DFT results

[RPBE] CGe2Si3 in P3m1, No. 156, neutral Ge_{Si} (next to 1 C), 24 atoms per supercell, pure elements as reference (remark: doubtful: it includes the strain energy of another functional's geometry): defect formation enthalpy ΔHf = 0.55 eV
[DFT (r2SCAN)] zinc-blende BeSe in F-43m, neutral Li interstitial, 32-atom cell, Be-rich (remark: doubtful): defect formation enthalpy ΔHf = 1.87 eV
[DFT (r2SCAN)] GeO4Si(1 0 0) surface in Pmn21, No. 31, d_slab = 8.3 Å: ionization potential (IP) = 7.24 eV
[DFT (PBE)] AlGaS6Sc2 in R3, No. 146: formation energy = -1.29 eV atom⁻¹